Calculated properties

A neutral O interstitial (O<sub>i</sub>) in Si in Ia-3, No. 206 (vs. pure elements, 32 atoms/cell) was studied in DFT (r2SCAN), where its E<sub>form</sub> equals -3.3 eV.
Within DFT-PBE, a (0001) film of SiO<sub>2</sub> (t ≈ 7 Å, outermost O atoms replaced with S) is found to have an ionisation energy of 7.1 eV.
The (10-10) surface of wurtzite InN in P6<sub>3</sub>mc, No. 186 (12.3 Å slab) was studied in DFT (LDA) (remark: doubtful: it includes the strain energy of another functional's geometry), where its surface energy σ equals 1.5 J m-2.
Within LAK, Ge<sub>3</sub>Si<sub>3</sub>N<sub>8</sub> in R3, No. 146 is found to have a calculated largest energy gap near the Fermi level of 4.128 eV and a calculated E<sub>LUMO</sub> − E<sub>HOMO</sub> of 4.128 eV.
A neutral N vacancy (V<sub>N</sub>) in GaAlNAs in P3m1, No. 156 (36-atom supercell) was studied in r2SCAN+D3(BJ), where its average DOS within approximately ±0.4 eV of the Fermi level equals 0.189 states/eV per atom.
Within DFT-PBE, the (010) surface of TaNbAsP in Pc (4.8 Å film) is found to have a surface energy σ of 1.7 J m-2.
LiPtF6 in R-3 was studied in DFT-PBE, where its average DOS within approximately ±0.4 eV of the Fermi level equals 0.601 states/eV per atom.
PVO<sub>4</sub> in I-4, No. 82 was studied in DFT-PBE (remark: doubtful), where its CBM effective mass equals 2.57 m₀.
The (100) surface of Ga<sub>5</sub>As<sub>4</sub>Sb in Imm2, No. 44 (8.1 Å slab) was studied in PBE0@PBE, where its calculated minimum direct energy gap equals 2.149 eV.
Within DFT (r2SCAN), a sheet of GeSb2S2Te2 (remark: doubtful) is found to have an ionisation energy of 5.1 eV.
A neutral Na vacancy in NaKCl2 in R-3m (28-atom cell) was studied in DFT-PBE, where its mean outward NN displacement Δr around the defect equals 0.215 Å and its maximum host-atom displacement equals 0.237 Å.
Within DFT (LDA), the (100) surface of magnesium zinc oxide (Mg<sub>5</sub>ZnO<sub>6</sub>) in C2/m, No. 12 (12.8 Å slab) is found to have an electron affinity (EA) of 2.3 eV.
A substitutional Re impurity at the W site (Re<sub>W</sub>) in D019 WIr<sub>3</sub> (1/6 substitution) was studied in optB88-vdW, where its average DOS within approximately ±0.4 eV of the Fermi level equals 0.640 states/eV per atom.
A neutral Se-on-Sb antisite defect (Se<sub>Sb</sub>) (next to 4 Se and 2 Te) in Sb<sub>4</sub>Se<sub>3</sub>Te<sub>3</sub> in Pm, No. 6 (vs. pure elements, 40 atoms/cell) was studied in PBE+D3(BJ), where its E<sub>form</sub> equals 1.1 eV.
Within hybrid DFT (HSE06), a neutral Ga vacancy (site 2 of 3) in Ga5Al2Sb7 in Imm2 (28-atom cell) is found to have a calculated largest energy gap near the Fermi level of 0.550 eV and a calculated E<sub>LUMO</sub> − E<sub>HOMO</sub> of 0.000 eV.
Within DFT (LDA), the (10-10) surface of wurtzite ZnS (9.8 Å slab) is found to have an ionisation energy of 5.9 eV. As measured, ZnS (phase not stated) has an ionisation energy of 7.5 eV.